formula & case & theory & remark & result \\
\hline
reaction TiCpN* → Ti(Cp)* + N* on N/Ti-terminated TiN(100) & - & harmonic transition-state theory on rev-vdW-DF2 & this method missed its lab check on barriers & log10(k1/s⁻¹), forward step, T = 200 °C -16.9; log10(k1/s⁻¹), forward step, T = 300 °C -11.5; log10(k1/s⁻¹), forward step, T = 400 °C -7.8; log₁₀(k_−1/s⁻¹), reverse step, per site with θ = 1 for each reacting adsorbate, T = 300 °C 11.9 \\
H3PO4-mediated Y–O bond scission in the Y2O3 model cluster Y(OH)F(H2O)-OY(OH)2(H2O) in water & pathway with the entering group first bound to the metal, at 1 M etchant with 3 more explicit waters & ωB97M-V/SMD//B3LYP-D4 & this method missed its lab check; the vibrations don't confirm a saddle; the metal has fewer neighbors than in many solids, so may react far more easily than its film; the metal may hold too few waters; ωB97M-V's barriers on metals are below measured ones; forms with a further bridge, which can be much lower, were left out & largest free energy barrier at 25 °C measured from the reactants or any preceding minimum 31.1 kJ/mol; log10 of the Eyring rate constant per bond (s⁻¹) at 25 °C and 1 M etchant 7.3 \\
a-InGaZnO (In:Ga:Zn = 3:2:1) & Ga atom (bonded to 5 O at 1.85 to 2.24 Å), undefected host, quenched structure no. 2 & LAK on r²SCAN geometries & such values missed their lab check; a learned potential made the glass & C_Q (e²qQ/h) of ⁷¹Ga -13.6 MHz \\
La-substituted wurtzite AlN (8.33% cation-site substitution) & relaxed lattice parameters and positions (zero stress), one Al44La4N48 SQS, no configurational averaging & r²SCAN+rVV10 & - & piezoelectrically stiffened longitudinal sound velocity along the c axis 9.78 km/s \\
amorphous SiO2 with 4.1 OH per nm² & reaction O-H* + Hf(MeCp)2Me2 → O-Hf(MeCp)2Me* + CH4 (Hf(MeCp)2Me2 = dimethylbis(methylcyclopentadienyl)hafnium) at a full inhibitor layer of bis(dimethylamino)dimethylsilane (bound by SiMe2(NMe2)2 + H* → SiC4H12N* + C2H7N; 2.1 per nm²), less one molecule per cell,, 1.45 nm² cell, gas at 10 Pa & transition-state theory on ωB97M-V//r²SCAN+rVV10 & not checked against measurements; one patch of a glass that a learned potential made; the reference layer relaxed to a lower form; the slab has a lower form; with estimated vibrations & log10 of the site-normalized net reaction rate in s⁻¹ at 150 °C, with competing channels neglected -1.8; log10 of the site-normalized net reaction rate in s⁻¹ at 250 °C, with competing channels neglected -2.0; log10 of the site-normalized net reaction rate in s⁻¹ at 350 °C, with competing channels neglected -2.1 \\
rearranged form of amorphous InGaZnO4 with OH, after adsorbing 6.9 HCl per nm² & reaction HCl(g) → HCl(surface, split or whole), 1.16 nm² cell & RPBE//r²SCAN+rVV10 & not checked against measurements; a rebuilt layer, which a real surface needn't reach; one patch of a glass that a learned potential made & mean reaction energy between zero coverage and this coverage -0.92 eV; mean energy of reaction for raising the coverage from 5.2 per nm² to this value -1.02 eV \\
short-circuited IrO2(101)/AlN(0001)/IrO2(101) capacitor with a wurtzite film and O-terminated electrodes & rutile IrO2 strained onto a monodomain film 8 cation planes thick & PBEsol on r²SCAN+rVV10 geometries & not checked against measurements; an electrode reconstructed; an interface reacted & electric field in the film perpendicular to the interfaces (positive in the polarisation direction) -1.9 MV/cm \\
Ru(0001)-(2×2) with 0.25 ML of O in hcp sites & surface Ru atom (bonded to H and 9 Ru; 1.2 Å below the adsorbate-free surface's top heavy atom) beside reacted AlH3(NMe3) (split into C3H11AlN (on O and Ru) and H (on Ru)), surface coverage 0.99 nm⁻² & r²SCAN on r²SCAN+rVV10 geometries & other products may be lower & Q_Bader of Ru (ground state) 0.04 e; Bader charge on core-ionised Ru, counting the hole's positive charge -0.26 e \\